Compound & System & Method & Remark & Result \\
\hline
perovskite polymorph of KNbO3 & monoclinic Cm-phase film, (111) orientation, biaxial strain of +2% & r2SCAN+rVV10 & not checked against measurements & theoretical band gap 2.78 eV \\
parallel-stacked CdCl2 (top)/HfSe2 (bottom) bilayer in the AbC AbC configuration & stacking sequence read from the bottom up, capital letters denote anions, lattice-matched by strain & HSE06 on r2SCAN+rVV10 geometries & not checked against measurements & theoretical band gap 1.36 eV \\
antiparallel ZnBr2/SnS2 heterobilayer (CdI2-type ZnBr2 on top) in AbC AcB stacking & stacking sequence read from the bottom up, capital letters denote anions, lattice-matched by strain & HSE06 on r2SCAN+rVV10 geometries & not checked against measurements & theoretical band gap 2.48 eV \\
tetragonal (P42/nmc) phase of Hf0.25Zr0.75O2 doped with Al on 12.5% of cation sites, with 3.12% of the O sites vacant for charge compensation & fully relaxed Zr21Hf7Al4O62 supercell, one special quasi-random structure & r²SCAN & not checked against measurements; the tetragonal cell is distorted, and is tetragonal only on average & theoretical band gap (counting any defect levels) 4.31 eV \\